Calculated properties

crystal; case; functional; remark; log10 of the relative uptake rate on Cu(111) versus AlN at 150 °C; log10 of the relative uptake rate on Cu(111) versus AlN at 250 °C; log10 of the relative uptake rate on Cu(111) versus AlN at 350 °C
bare Cu(111) versus AlN(0001), with NH2 on three in four of the top Al atoms and NH3 on the rest; initial uptake of (cyclopentadienyl)tris(dimethylamido)hafnium with no inhibitor, precursor at 10 Pa; transition-state theory on rev-vdW-DF2//r²SCAN+rVV10 (no better than guessing on published processes); "this method missed its lab check on sticking probabilities; first steps on ideal surfaces, not a film's selectivity; this approach missed its lab check on selectivity; uptake on AlN may be too high; uptake on Cu(111) may be too high"; 24.7; 20.3; 17.4